r²SCAN+rVV10 gives C2H5ClN4 (space group P2_1/c, no. 14) an average C Bader charge of 1.09 e, an average H Bader charge of 0.38 e, an average N Bader charge of -0.83 e and an average Cl Bader charge of -0.77 e.
DFT (r2SCAN) predicts that Ba5Rh2Zn5 (space group C2/m) has an average Ba Bader charge of 1.12 e, an average Rh Bader charge of -1.23 e and an average Zn Bader charge of -0.63 e.
DFT (r2SCAN) gives CoPd6Ag (space group P4/mmm, no. 123) an average Co Bader charge of 0.63 e, an average Pd Bader charge of -0.13 e and an average Ag Bader charge of 0.15 e.
DFT (r2SCAN) gives Ca2FePt3Ge4 (space group P-4m2, no. 115) an average Ca Bader charge of 1.45 e, an average Fe Bader charge of 0.36 e, an average Pt Bader charge of -1.25 e and an average Ge Bader charge of 0.12 e.
DFT (r2SCAN) gives Ti2MoTc3 (space group P4/mmm, no. 123) an average Ti Bader charge of 1.31 e, an average Mo Bader charge of 0.44 e and an average Tc Bader charge of -1.02 e.
DFT (r2SCAN) gives Pd2RhTe4 (space group C2/m, no. 12) an average Pd Bader charge of -0.12 e, an average Rh Bader charge of -0.17 e and an average Te Bader charge of 0.10 e.
DFT (r2SCAN) predicts that 6H-Ba3DyRu2O9 has an average Ba Bader charge of 1.61 e, an average Dy Bader charge of 2.15 e, an average Ru Bader charge of 1.94 e and an average O Bader charge of -1.21 e.
DFT (r2SCAN) gives Sr2RhPt3Ga4 (space group P-4m2, no. 115) an average Sr Bader charge of 1.43 e, an average Rh Bader charge of -0.66 e, an average Pt Bader charge of -1.33 e and an average Ga Bader charge of 0.45 e.
DFT (r2SCAN) gives Y6SnS4 (space group Cmcm, no. 63) an average Y Bader charge of 1.55 e, an average Sn Bader charge of -2.26 e and an average S Bader charge of -1.74 e.
DFT (r2SCAN) predicts that SrLa2Zn9 (space group R-3m, no. 166) has an average Sr Bader charge of 1.32 e, an average La Bader charge of 1.15 e and an average Zn Bader charge of -0.40 e.
DFT (r2SCAN) predicts that ordered Zr0.5Ti0.5C (space group R-3m, no. 166) has an average Zr Bader charge of 1.97 e, an average Ti Bader charge of 1.80 e and an average C Bader charge of -1.89 e.
DFT (r2SCAN) gives TiFe2Ir (space group F-43m, no. 216) an average Ti Bader charge of 1.47 e, an average Fe Bader charge of 0.13 e and an average Ir Bader charge of -1.73 e.
DFT (r2SCAN) gives Sc2AuSi2 (space group P4/mbm, no. 127) an average Sc Bader charge of 1.52 e, an average Au Bader charge of -1.39 e and an average Si Bader charge of -0.83 e.
DFT (r2SCAN) predicts that TaCu2Zn (space group P4mm, no. 99) has an average Ta Bader charge of 0.70 e, an average Cu Bader charge of -0.26 e and an average Zn Bader charge of -0.18 e.
DFT (r2SCAN) predicts that LiPtF6 (space group R-3, no. 148) has an average Li Bader charge of 0.93 e, an average Pt Bader charge of 2.33 e and an average F Bader charge of -0.54 e.
DFT (r2SCAN) predicts that Ga2Sn (space group I4/mmm, no. 139) has an average Ga Bader charge of -0.02 e and an average Sn Bader charge of 0.04 e.
r²SCAN+U predicts that BaMnFeF7 (space group C2/c, no. 15) has an average Ba Bader charge of 1.77 e, an average Mn Bader charge of 1.68 e, an average Fe Bader charge of 2.11 e and an average F Bader charge of -0.79 e.
r²SCAN+rVV10 predicts that Sr6Te5 (space group C2/m) has an average Sr Bader charge of 1.41 e and an average Te Bader charge of -1.52 e.
DFT (r2SCAN) predicts that Sc4SnAsSe2 (space group P2/m, no. 10) has an average Sc Bader charge of 1.61 e, an average Sn Bader charge of -1.69 e, an average As Bader charge of -1.80 e and an average Se Bader charge of -1.46 e.
DFT (r2SCAN) gives Sc6Ir5Sn (space group Immm, no. 71) an average Sc Bader charge of 1.61 e, an average Ir Bader charge of -1.79 e and an average Sn Bader charge of -0.71 e.
DFT (r2SCAN) predicts that kotoite (magnesium orthoborate) has an average Mg Bader charge of 1.77 e, an average B Bader charge of 2.41 e and an average O Bader charge of -1.69 e.
DFT (r2SCAN) predicts that MgHfRhZn (space group F-43m, no. 216) has an average Mg Bader charge of 1.58 e, an average Hf Bader charge of 1.47 e, an average Rh Bader charge of -2.15 e and an average Zn Bader charge of -0.90 e.
DFT (r2SCAN) predicts that Hf4Mn3Cu (space group Pmmm, no. 47) has an average Hf Bader charge of 1.02 e, an average Mn Bader charge of -0.95 e and an average Cu Bader charge of -1.25 e.
DFT (r2SCAN) gives Pd5Ge (space group Cmmm, no. 65) an average Pd Bader charge of -0.11 e and an average Ge Bader charge of 0.53 e.
DFT (r2SCAN) gives Pd6Ag5Bi (space group Immm, no. 71) an average Pd Bader charge of -0.19 e, an average Ag Bader charge of 0.10 e and an average Bi Bader charge of 0.65 e.
DFT (r2SCAN) gives PtAu5 (space group C2/m, no. 12) an average Pt Bader charge of -0.10 e and an average Au Bader charge of 0.02 e.
r²SCAN+rVV10 gives C10H5ClF2N2OS (space group P-1, no. 2) an average C Bader charge of 0.40 e, an average H Bader charge of 0.19 e, an average O Bader charge of -1.19 e, an average N Bader charge of -1.32 e, an average S Bader charge of 0.41 e and an average Cl Bader charge of -0.20 e.
DFT (r2SCAN) gives Zr2S3 (space group P2_1/m, no. 11) an average Zr Bader charge of 1.89 e and an average S Bader charge of -1.26 e.
DFT (r2SCAN) gives CaScGa (space group P4/nmm, no. 129) an average Ca Bader charge of 1.31 e, an average Sc Bader charge of 1.37 e and an average Ga Bader charge of -2.68 e.
r²SCAN+rVV10 gives CsTlMgBr4 (space group P2_1/m, no. 11) an average Cs Bader charge of 0.86 e, an average Tl Bader charge of 0.70 e, an average Mg Bader charge of 1.68 e and an average Br Bader charge of -0.81 e.
r²SCAN+rVV10 gives Ba4OSe2S (space group Imma) an average Ba Bader charge of 1.44 e, an average O Bader charge of -1.50 e, an average Se Bader charge of -1.41 e and an average S Bader charge of -1.44 e.
DFT (r2SCAN) predicts that La6Mg5Al (space group Cmmm, no. 65) has an average La Bader charge of 0.73 e, an average Mg Bader charge of -0.53 e and an average Al Bader charge of -1.74 e.